DFT results

| crystal | symmetry | system | method | remark | result |
|---|---|---|---|---|---|
| aqueous cleavage of the Si-O bond of Si(OSi(OH)3)2F-OSi(OH)3 (a cluster model of SiO2) by HF | - | microsolvated by 3 extra waters, 1 mol/L etchant, associative route | r2SCAN-D4/SMD//B3LYP-D4 | this method missed its lab check; the change with temperature is unreliable | common logarithm of the transition-state theory (TST) rate per bond per second in 1 molar etchant at 80 °C 4.3 |
| the aqueous cleavage of the Si-O bond of Si(OH)2F-OSiH3 (a cluster model of SiO2) by water (helped by ethylenediamine) | - | 3 further explicit waters, etchant at 1 mol/L, associative path | LC-ωPBE-D3(BJ)/SMD//B3LYP-D4 | this method missed its lab check; the change with temperature is unreliable | common logarithm of the transition-state theory (TST) rate per bond per second in 1 molar etchant at 80 °C 6.1 |
| gaseous InCl(OMe)⁻ | - | singlet, anion of: chloro(methoxo)indium | ωB97X-D3(BJ) | - | charge on the In atom from Hirshfeld population analysis (HPA) 0.04 e; charge on the Cl atom from Hirshfeld population analysis (HPA) -0.51 e; charge on the MeO ligand from Hirshfeld population analysis -0.53 e |
| β-N₄Si₃ | - | antimony replacing silicon, orientationally averaged, 1×10²⁰ cm⁻³ defects in the -1 charge state, Sb displaced on relaxation into an interstitial–vacancy-like pair, without phonon–carrier scattering | PBEsol (partly with r2SCAN force constants) + T-matrix and Boltzmann transport | the same calculation in r2SCAN missed its lab check on dopants that give free carriers; the defect's scattering is probably a little low; this method makes the pure crystal's conductivity far too high | lattice thermal conductivity at 300 K with a boundary scattering length of 20 nm 15.0 W m⁻¹ K⁻¹; lattice thermal conductivity at 300 K with a boundary scattering length of 100 nm 25.4 W m⁻¹ K⁻¹; lattice thermal conductivity at 300 K with a boundary scattering length of 1000 nm 37.2 W m⁻¹ K⁻¹ |
| alpha-Al₂O₃ | - | aluminum vacancy defect, total magnetization (μB): 1 for q = -2, 0 for q = -3 | DFT-r2SCAN | less sure for a partly filled level; such values missed their lab check | PL band width W(0 K) for electron capture by the -2 state 0.56 eV; full width at half maximum of the emission band at 0 K for hole capture at charge -3 0.53 eV |
| polar orthorhombic (Pca21) ZrO₂ with Ce on 3.12% of the cation sites | - | σ = 0, Zr₃₁CeO₆₄ SQS (one configuration), homogeneous P reversal through P4_2/nmc | DFT-r2SCAN | the same calculation in r2SCAN+rVV10 missed its lab check; real films switch at far lower fields | intrinsic switching field from the maximum slope of the energy path, forward 9.5 MV/cm; intrinsic coercive field for backward switching, from the steepest slope of the energy path 9.4 MV/cm |
| amorphous WO₃, OH coverage 4.1 nm⁻² (native WOx model) | - | tetraisopropoxohafnium adsorbed, simulation cell cross-section 1.46 nm² | transition-state theory on optB88-vdW//r2SCAN+rVV10 | not checked against measurements; one patch of a glass that a learned potential made | Arrhenius activation energy for molecular desorption (250 °C) 2.40 eV; log10 of the rate coefficient for molecular desorption in s⁻¹ at 150 °C -5.6; log10 of the rate coefficient for molecular desorption in s⁻¹ at 250 °C -0.1; log10 of the rate coefficient for molecular desorption in s⁻¹ at 350 °C 3.6; log10 of the rate coefficient for molecular desorption in s⁻¹ at 450 °C 6.2 |
| RhCl₂ on O-precovered Rh(111) (9.9 O/nm²) | - | cell cross-section 1.01 nm^2 | optB88-vdW//rev-vdW-DF2 | the same calculation in rev-vdW-DF2 missed its lab check on clean surfaces; the layer rearranges into a higher form than its reference, and a lower one may exist; the search may have missed a lower arrangement of the layer | reaction energy of formation from solid rhodium, gaseous HCl and gaseous H₂ 0.36 eV; ΔΔE_ads vs. clean surface (positive = weaker binding) 1.73 eV |
| polar orthorhombic (Pca21) Hf0.5Zr0.5O2 with Ga on 6.25% of the cation sites and compensating vacancies on 1.56% of the O sites | - | (001) film at +1% biaxial strain, one quasi-random Hf15Zr15Ga2O63 cell, single domain, axis 1 the long one and 3 along the polarization as counted from fluorite | DFT (LDA) | not checked against measurements | d33,f along the film normal -4.22 pm/V |
| amorphous InGaZnO_x (In/Ga/Zn molar ratio 5/1/6) | - | O atom (bonded to 2 In and 1 Zn; to 2 In, 1 Ga and 1 Zn without the defect; 2.67 Å from the defect) at an O vacancy holding one H (charge -1; as H on metal; the missing O was bonded to 1 In, 1 Ga and 2 Zn; nearest metals Zn at 2.0 Å, In at 2.1 Å, Zn at 2.3 Å, Ga at 2.4 Å and Zn at 2.9 Å) | DFT-r2SCAN | such values missed their lab check; a learned potential made the glass; it may ionize in a larger cell; metals trap two of the electrons, and in HSE06 such forms are almost never as stable as charge +1 | ¹⁷O quadrupolar coupling constant C_Q 5.37 MHz; η (EFG) 0.12 |
| aqueous conversion of HSO3⁻ (singlet, protonated at O) to HSO3⁻ (singlet, protonated at S) | - | ligand, in any protonation state: sulfite | PBE0-D3(BJ)/SMD//B3LYP-D4 with no outer waters | not checked against measurements | ΔG⦵ at 25 °C -12.4 kJ/mol |
| beta-Ga₂O₃ | - | cadmium replacing gallium, Ga site (6 × O, 1.94–2.07 Å), q = -1 | DFT-r2SCAN | such values missed their lab check, which had only other elements | initial-state E_B(defective) − E_B(pristine) for Ga 2p, averaged over 2 atoms 3.1 Å from the defect center -0.51 eV; initial-state E_B(defective) − E_B(pristine) for Ga 2p, averaged over 3 atoms 3.2 Å from the defect center -0.42 eV; initial-state E_B(defective) − E_B(pristine) for Ga 2p, averaged over 2 atoms 3.3 Å from the defect center -0.37 eV; Ga 2p binding energy shift relative to defect-free bulk in the initial-state approximation (single atom 3.4 Å from the defect centre) -0.46 eV |
| clean InP(110) | - | surface In atom (bonded to 3 P; 0.7 Å below the surface's top heavy atom; one of 6 alike) | r2SCAN on r2SCAN+rVV10 geometries | - | In Bader charge (ground state) 0.84 e; Bader atomic charge q(In) in the core-hole final state, hole charge counted 0.95 e |
| TiAlN2 | I41/amd | Ag migration by the interstitial mechanism, an ordered alloy | PBEsol on r2SCAN geometries | not checked against measurements | migration energy for three-dimensional diffusion 1.31 eV; E_sol of Ag at the highest saddle point (μ_Ag = E_bulk) 12.87 eV |
| near-interface oxygen vacancy in a-HfO₂/a-InGaZn₄O₇ | - | 5.5 Å into the amorphous HfO2 from interface 2, total charge +2, reaction: H in the O vacancy + H on a nearby anion → the vacancy + H2 | HSE06 + transition-state theory with a kT/h prefactor | one path at one site in one model; the H2 is bound to the site; more than one step, with one saddle converged; not checked against measurements | log10(k_rev/s⁻¹) with zero-point energy correction at 125 °C 9.4; log10(k_rev/s⁻¹) with zero-point energy correction at 400 °C 11.1 |
| dissociation step *SiH₂CH₃ → *CH₃ + *SiH₂ on the (110) facet of W | - | - | non-spin-polarized r2SCAN+rVV10//rev-vdW-DF2 | the same calculation in rev-vdW-DF2 missed its lab check; these minima needn't be the lowest | forward energy barrier measured from the nearest reactant-side minimum along the reaction path 0.315 eV; E_a,rev from the local minimum directly following the TS 0.906 eV |